According to PBEsol, monoclinic Ti3MnO8 (space group Cm) has a transverse wave speed c_T in a polycrystalline solid of 4.199 km s⁻¹ and a θ_D^el of 622.2 K.

According to MACE-MPA-0 (machine-learned potential), YLuGe2O7 (space group C2) has a transverse wave speed c_T in a polycrystalline solid of 2.882 km s⁻¹ and a θ_D^el of 398.9 K.

At the PET-MAD-S 1.6 (machine-learned potential) level, La3Y5ScGa6 (space group F222) shows a transverse wave speed c_T in a polycrystalline solid of 1.744 km s⁻¹ and a θ_D^el of 195.2 K.

According to SevenNet-l3i5 (machine-learned potential), BeZn2Hg2Te5 (space group P1) has a transverse wave speed c_T in a polycrystalline solid of 1.636 km s⁻¹ and a θ_D^el of 174.1 K.

At the PBEsol level, monoclinic SrCa5O6 (space group C2/m) shows a transverse wave speed c_T in a polycrystalline solid of 4.453 km s⁻¹ and a θ_D^el of 607.6 K.

According to MACE-MPA-0 (machine-learned potential), tetragonal Al2InGaN4 (space group I-4) has a transverse wave speed c_T in a polycrystalline solid of 4.327 km s⁻¹ and a θ_D^el of 625.6 K.

At the r2SCAN level, trigonal Al2SiGeO6 (space group P31m) shows a transverse wave speed c_T in a polycrystalline solid of 4.836 km s⁻¹ and a θ_D^el of 715.4 K.

At the PET-OMAD-S (machine-learned potential) level, monoclinic HfTi3W4As8 (space group Cm) shows a transverse wave speed c_T in a polycrystalline solid of 2.844 km s⁻¹ and a θ_D^el of 368.6 K.

At the MACE-MPA-0 (machine-learned potential) level, orthorhombic CrFePd5Pt (space group Amm2) shows a transverse wave speed c_T in a polycrystalline solid of 2.620 km s⁻¹ and a θ_D^el of 353.5 K.

At the PET-OMat-S (machine-learned potential) level, tetragonal Zr4Cu4Si3GeAs4 (space group I-42m) shows a transverse wave speed c_T in a polycrystalline solid of 3.223 km s⁻¹ and a θ_D^el of 419.7 K.

According to MACE-MPA-0 (machine-learned potential), orthorhombic La3ZnCd2Ga9 (space group F222) has a transverse wave speed c_T in a polycrystalline solid of 2.192 km s⁻¹ and a θ_D^el of 262.3 K.

According to PBEsol, monoclinic Al2Si2S5O (space group Cm) has a transverse wave speed c_T in a polycrystalline solid of 4.180 km s⁻¹ and a θ_D^el of 533.7 K.

At the SevenNet-0 (machine-learned potential) level, La2Al2Pb3Ge (space group P3m1) shows a transverse wave speed c_T in a polycrystalline solid of 0.973 km s⁻¹ and a θ_D^el of 107.6 K.

At the HSE06 level, monoclinic La2Ir2ZnPd (space group C2/m) shows a transverse wave speed c_T in a polycrystalline solid of 1.941 km s⁻¹ and a θ_D^el of 242.1 K.

At the MACE-MPA-0 (machine-learned potential) level, monoclinic Ni2PtAuBi6 (space group Pm) shows a transverse wave speed c_T in a polycrystalline solid of 1.223 km s⁻¹ and a θ_D^el of 140.3 K.

According to r2SCAN, HfZr2Ni4Ge2Si2 (space group Immm) has a transverse wave speed c_T in a polycrystalline solid of 3.607 km s⁻¹ and a θ_D^el of 489.1 K.